Calculated properties

1. TiNb2AlB8 (P6/mmm): DFT (r2SCAN) absorption cross section per unit volume of a small sphere in water from 400 to 700 nm 13 μm²/μm³, absorption cross section per unit volume of a small sphere in water from 700 to 1350 nm 5.3 μm²/μm³
2. Au5Sb (C2/m): DFT (r2SCAN) absorption cross section per unit volume of a small sphere in water from 400 to 700 nm 17 μm²/μm³, absorption cross section per unit volume of a small sphere in water from 700 to 1350 nm 3.6 μm²/μm³
3. NaYCu2P2 (P-3m1): DFT (r2SCAN) absorption cross section per unit volume of a small sphere in water from 400 to 700 nm 13 μm²/μm³, absorption cross section per unit volume of a small sphere in water from 700 to 1350 nm 1.6 μm²/μm³
4. Sr2AgGe (Fm-3m): DFT (r2SCAN) absorption cross section per unit volume of a small sphere in water from 400 to 700 nm 18 μm²/μm³, absorption cross section per unit volume of a small sphere in water from 700 to 1350 nm 8.3 μm²/μm³
5. VFeRu (P-3m1): DFT (r2SCAN) absorption cross section per unit volume of a small sphere in water from 400 to 700 nm 7.6 μm²/μm³, absorption cross section per unit volume of a small sphere in water from 700 to 1350 nm 3.6 μm²/μm³
6. ordered FeCoNiGa0.5Al0.5 (P-4m2): DFT (r2SCAN) absorption cross section per unit volume of a small sphere in water from 400 to 700 nm 14 μm²/μm³, absorption cross section per unit volume of a small sphere in water from 700 to 1350 nm 7.8 μm²/μm³
7. ThPuP2 (R-3m): DFT (r2SCAN) absorption cross section per unit volume of a small sphere in water from 400 to 700 nm 14 μm²/μm³, absorption cross section per unit volume of a small sphere in water from 700 to 1350 nm 9.1 μm²/μm³
8. Nb2Cr3Si (R-3m): DFT (r2SCAN) absorption cross section per unit volume of a small sphere in water from 400 to 700 nm 10 μm²/μm³, absorption cross section per unit volume of a small sphere in water from 700 to 1350 nm 3.1 μm²/μm³
9. YIrPdGe2 (I-4m2): DFT (r2SCAN) absorption cross section per unit volume of a small sphere in water from 400 to 700 nm 20 μm²/μm³, absorption cross section per unit volume of a small sphere in water from 700 to 1350 nm 5.9 μm²/μm³
10. Sc2BC2 (I4/mmm): DFT (r2SCAN) absorption cross section per unit volume of a small sphere in water from 400 to 700 nm 17 μm²/μm³, absorption cross section per unit volume of a small sphere in water from 700 to 1350 nm 8.1 μm²/μm³
11. Hf2Rh9Sn (P4/mmm): DFT (r2SCAN) absorption cross section per unit volume of a small sphere in water from 400 to 700 nm 12 μm²/μm³, absorption cross section per unit volume of a small sphere in water from 700 to 1350 nm 3.1 μm²/μm³
12. Hf2ZrB6 (P6/mmm): DFT (r2SCAN) absorption cross section per unit volume of a small sphere in water from 400 to 700 nm 14 μm²/μm³, absorption cross section per unit volume of a small sphere in water from 700 to 1350 nm 4.8 μm²/μm³
13. ZrNbSe4 (C2/m): r2SCAN+rVV10 absorption cross section per unit volume of a small sphere in water from 400 to 700 nm 17 μm²/μm³, absorption cross section per unit volume of a small sphere in water from 700 to 1350 nm 7.0 μm²/μm³
14. Ta4W3Mo4 (C2/m): DFT (r2SCAN) absorption cross section per unit volume of a small sphere in water from 400 to 700 nm 11 μm²/μm³, absorption cross section per unit volume of a small sphere in water from 700 to 1350 nm 3.8 μm²/μm³
15. ScAu4Zn6 (P-6m2): DFT (r2SCAN) absorption cross section per unit volume of a small sphere in water from 400 to 700 nm 13 μm²/μm³, absorption cross section per unit volume of a small sphere in water from 700 to 1350 nm 2.9 μm²/μm³
16. MgPd2ZnGa (P21/m): DFT (r2SCAN) absorption cross section per unit volume of a small sphere in water from 400 to 700 nm 22 μm²/μm³, absorption cross section per unit volume of a small sphere in water from 700 to 1350 nm 4.5 μm²/μm³
17. Y3Ru2Ge7 (Cmmm): DFT (r2SCAN) absorption cross section per unit volume of a small sphere in water from 400 to 700 nm 14 μm²/μm³, absorption cross section per unit volume of a small sphere in water from 700 to 1350 nm 5.9 μm²/μm³
18. Y3Pt2Zn3 (P-62m): DFT (r2SCAN) absorption cross section per unit volume of a small sphere in water from 400 to 700 nm 22 μm²/μm³, absorption cross section per unit volume of a small sphere in water from 700 to 1350 nm 4.9 μm²/μm³
19. Y2Ni2Al (C2/c): DFT (r2SCAN) absorption cross section per unit volume of a small sphere in water from 400 to 700 nm 19 μm²/μm³, absorption cross section per unit volume of a small sphere in water from 700 to 1350 nm 5.0 μm²/μm³
20. Hf3InP (Cmcm): DFT (r2SCAN) absorption cross section per unit volume of a small sphere in water from 400 to 700 nm 16 μm²/μm³, absorption cross section per unit volume of a small sphere in water from 700 to 1350 nm 6.0 μm²/μm³
21. TiRhPtCu (F-43m): DFT (r2SCAN) absorption cross section per unit volume of a small sphere in water from 400 to 700 nm 8.8 μm²/μm³, absorption cross section per unit volume of a small sphere in water from 700 to 1350 nm 4.7 μm²/μm³
22. ordered Mg0.5Zn0.5TiPt2 (R-3m): DFT (r2SCAN) absorption cross section per unit volume of a small sphere in water from 400 to 700 nm 17 μm²/μm³, absorption cross section per unit volume of a small sphere in water from 700 to 1350 nm 7.0 μm²/μm³
23. Zr8Co2Zn (C2/m): DFT (r2SCAN) absorption cross section per unit volume of a small sphere in water from 400 to 700 nm 12 μm²/μm³, absorption cross section per unit volume of a small sphere in water from 700 to 1350 nm 3.9 μm²/μm³
24. Y3Zn2Al7 (R-3m): DFT (r2SCAN) absorption cross section per unit volume of a small sphere in water from 400 to 700 nm 11 μm²/μm³, absorption cross section per unit volume of a small sphere in water from 700 to 1350 nm 3.2 μm²/μm³
25. Sr4Ge5Si2 (P2/m): DFT (r2SCAN) absorption cross section per unit volume of a small sphere in water from 400 to 700 nm 14 μm²/μm³, absorption cross section per unit volume of a small sphere in water from 700 to 1350 nm 8.9 μm²/μm³
26. orthorhombic ruthenium diboride: DFT (r2SCAN) absorption cross section per unit volume of a small sphere in water from 400 to 700 nm 13 μm²/μm³, absorption cross section per unit volume of a small sphere in water from 700 to 1350 nm 4.6 μm²/μm³
27. ruthenium monoboride (RuB) (P63/mmc): DFT (r2SCAN) absorption cross section per unit volume of a small sphere in water from 400 to 700 nm 8.0 μm²/μm³, absorption cross section per unit volume of a small sphere in water from 700 to 1350 nm 7.9 μm²/μm³
28. Rh12Si5 (I4/m): DFT (r2SCAN) absorption cross section per unit volume of a small sphere in water from 400 to 700 nm 15 μm²/μm³, absorption cross section per unit volume of a small sphere in water from 700 to 1350 nm 3.8 μm²/μm³
29. Sc3Pd12Ga (P4/mmm): DFT (r2SCAN) absorption cross section per unit volume of a small sphere in water from 400 to 700 nm 9.7 μm²/μm³, absorption cross section per unit volume of a small sphere in water from 700 to 1350 nm 5.6 μm²/μm³
30. WCoP (P-62m): DFT (r2SCAN) absorption cross section per unit volume of a small sphere in water from 400 to 700 nm 11 μm²/μm³, absorption cross section per unit volume of a small sphere in water from 700 to 1350 nm 3.6 μm²/μm³
31. Sc3TiIr4 (P4/mmm): DFT (r2SCAN) absorption cross section per unit volume of a small sphere in water from 400 to 700 nm 15 μm²/μm³, absorption cross section per unit volume of a small sphere in water from 700 to 1350 nm 3.4 μm²/μm³
32. Pt2AgGe4 (C2/m): DFT (r2SCAN) absorption cross section per unit volume of a small sphere in water from 400 to 700 nm 16 μm²/μm³, absorption cross section per unit volume of a small sphere in water from 700 to 1350 nm 4.0 μm²/μm³